Computed values

r2SCAN meta-GGA gives AmRu2P2 (space group I4/mmm) a max. atomic moment of 6.46 μB, a saturation magnetic polarisation Js of 0.93 T, a magnitude of the spin polarisation of the Fermi-level density of states of 36 % and an energy advantage of parallel spin alignment over the best alternative arrangement of 11 meV per magnetic atom. GGA-PBE predicts that CsAgCu2Se2 (space group C2/m, no. 12) has a mean atomic volume of 32.6 Å^3/atom. DD-r2SCANH predicts that potassium hexafluoroaluminate (space group Fm-3m, no. 225) has a calculated energy band gap of 12.87 eV. GGA-PBE predicts that DyPtCuGe2 (space group P4/nmm, no. 129) has a density of 10.40 g/cm^3, an energy relative to the most stable decomposition products of -3 meV/atom and a density of states at the Fermi energy of 0.29 per eV per atom. r2SCAN+rVV10 gives CsSbTeSe (space group Pm, no. 6) a mean atomic volume of 39.2 Å^3/atom. r2SCAN+U gives monoclinic FeNbO4 (space group P2/c) a max. atomic moment of 3.98 μB and a saturation magnetic polarisation Js of 0.00 T. r2SCAN meta-GGA predicts that BaZn4SiAs2 (space group P4/mmm, no. 123) has a bulk modulus of 61 GPa. r2SCAN meta-GGA gives cesium tellurium iodide (space group Fm-3m, no. 225) a density of 4.55 g/cm^3, an energy relative to the most stable decomposition products of -83 meV/atom and a cohesive energy per atom of 2.19 eV/atom. Experiment gives it a density of 4.7 g/cm³ (cubic).